Within r²SCAN+rVV10, La$_8$Te$_4$SeS$_3$ (R-3m) is found to have a shear modulus G of 34.5 GPa, an E of 88.8 GPa, a Poisson's ratio of 0.29, a density ρ of 6.27 g/cm³, a bulk modulus of 69.6 GPa and a universal anisotropy index (5G_V/G$_R$ + K$_V$/K$_R$ − 6) of 2.6.

CuNiP (F-43m) was studied in r²SCAN, where its electronic density of states at the Fermi level N(E$_F$) equals 0.55 per eV per atom.

Within r²SCAN+rVV10, La3ZnAlSe7 (P63) is found to have a hydrostatic pressure coefficient of the energy gap of -79.2 meV/GPa, a computed bandgap volume deformation potential α$_V$ of 4.18 eV, a computed hydrostatic deformation potential of the lowest direct gap (dE/d ln V) of 2.40 eV and a bulk modulus of 52.8 GPa.

Within r²SCAN, TaMnGaC (P63mc) is found to have an absorptive part of the interband relative permittivity at 3 eV of 16 and an absorptive part of the interband relative permittivity at 5 eV of 14.